Formula	Symmetry	Case	Theory	Longitudinal acoustic velocity (polycrystalline average) [km/s]	Transverse sound velocity vt of the polycrystalline aggregate [km/s]	Debye temperature from elastic wave velocities [K]
Y3SiC	Pm-3m	-	PET-OMat-S (machine-learned potential)	6.079	3.760	440.3
Mo3Ta	Fm-3m	-	EAM (force field)	5.763	2.995	395.2
MoTa	Fd-3m	in the unit cell of WMo	EAM (force field)	5.338	2.668	354.6
CoNb2Sb	P21/m	-	r2SCAN	5.279	2.831	361.6
half-Heusler LiInSn	F-43m	-	MACE-MPA-0 (machine-learned potential)	2.880	1.329	150.8
Sr2ZrTaO6	Fm-3m	-	MACE-MPA-0 (machine-learned potential)	6.286	3.326	459.2
PdRuCr6	Pm-3	-	MACE-MPA-0 (machine-learned potential)	5.379	2.772	399.4
Al3SiCP2N	Cm	-	MACE-MPA-0 (machine-learned potential)	8.100	4.329	584.8
Mg2Cu	Fm-3m	on the lattice of Mg2Ni	CHGNet 0.3.0 (machine-learned potential)	4.857	1.979	249.1
Y6Al2O	Fm-3m	-	MACE-MPA-0 (machine-learned potential)	4.883	2.785	316.2
CuCo7	Fm-3m	-	EAM (force field)	5.366	2.635	393.4
RhAgCs2F6	Fm-3m	-	PET-MAD-S 1.6 (machine-learned potential)	3.591	1.624	210.5